DFT results

- Ba2TiSe4, (100) film, about 7 Å thick (on the ordered crystal's own axes): PBEsol lattice parameter along the a axis 4.909 Å, unit cell dimension b 16.19 Å, ⟨dNN⟩ 2.709 Å, thickness t measured between outermost atomic centres 5.527 Å
- Ir6TaHf [No. 225]: r²SCAN volume 15 Å³/atom
- ZnRbP [No. 187], (11-20) slab, film 12.2 angstroms in thickness: LDA VBM depth below vacuum 3.6 eV
- SnSe [No. 11], freestanding sheet, 1L nanosheet: HSE06 (remark: doubtful: the cells may differ in a second way, such as a distortion that only some of them made, so their differences needn't come from the stated change) theoretical min. direct gap 1.380 eV, orientationally averaged effective hole mass (harmonic average) 0.108 m₀ [expt.: bulk SnSe (orthorhombic, Pnma): smallest direct gap = 1.2 eV (300 K)]
- In3Mg4 [No. 176], (0001) slab, film 7.9 angstroms in thickness: LDA theoretical E_gap 0.0 eV
- Hf3S3Se2Te, neutral S-on-Se antisite defect (S_{Se}) in a sheet, 36 atoms per supercell: LDA electron affinity χ 5.2 eV
- Ga6NP3As2 [P1], neutral N-on-P antisite (site 2 of 3), 24-atom cell, from the pure elements: HSE06 (remark: doubtful: it includes the strain energy of another functional's geometry) ΔEf 1.6 eV
- WTaS3Se [No. 1], Se-site P (P_{Se}) (next to 2 Ta and 1 W), 1 out of 4: HISS density of states within about 0.4 eV of the Fermi energy 0.251 states/eV per atom
- RhIr3 [No. 194]: PBEsol volume 14 Å³/atom
- ordered NbSe4I0.5Cl0.5 [No. 1]: rev-vdW-DF2 formation enthalpy -0.6 eV/atom
- In2AuPd [No. 164], (10-10) slab, film 3.6 angstroms in thickness: PBEsol surface formation energy 0.9 J/m²
- ordered Hf0.5Ti0.5S2 [No. 11], neutral S monovacancy (V_{S}) (next to 3 Ti), 36 atoms per supercell, pure elements as reference: rVV10 ΔEf 2.0 eV
- In2La6N [No. 225], (111) slab, film 17.5 angstroms in thickness: mBEEF vacuum work function 3.0 eV
- WTe2 [P-6m2], sheet, 1 layer: HSE06 theoretical min. direct gap 1.474 eV
- Al3Ti4 [No. 176]: PBEsol formation enthalpy -0.3 eV/atom
- GaPtCoMn, slab model of the (110) surface, with a thickness of about 8 Å: SOGGA density of states within about 0.2 eV of the Fermi energy 0.618 states/eV per atom, spin polarisation of the electronic states near the Fermi level -10.25 %, maximum spin magnetic moment on a single atom 3.690 μB
- In2Ga3Al3N8 [R3m], C substituting for N (site 1 of 8), 12.5% C: HSE06 theoretical energy gap between occupied and unoccupied states 0.000 eV
- LaPt2B2C [I4/mmm], (100) surface, 9.6 Å film: r²SCAN+SOC (remark: doubtful: it includes the strain energy of another functional's geometry) surface formation energy 1.8 J/m²
- AlMo2C [No. 160], C-site B (B_{C}), with 14.3% boron: r²SCAN lattice parameter along the a axis 3.018 Å, unit-cell parameter c 20.20 Å, mean dopant-site bond length (CN = 6) 2.143 Å, lattice volume change on a per-atom basis 0.564 %
- HgPb2F6 [No. 71]: HSE06 theoretical E_gap 4.2 eV
- MgCd2SeTe2 [Cm], neutral Se vacancy (next to 2 Cd and 2 Mg), 36-atom cell: r²SCAN+D4 theoretical widest gap in the density of states around EF 1.636 eV, theoretical energy gap between occupied and unoccupied states 1.636 eV
- TiPt [P4/mmm], (110) surface, 13.8 Å film: r²SCAN theoretical E_gap 0.0 eV
- Al2Cu3Ag [No. 156]: PET-OMAD-S (machine-learned potential) volume 14 Å³/atom
- zircon-type LuVO4 [I41/amd], (100) surface, 3.5 Å film: PBEsol electron affinity χ 3.8 eV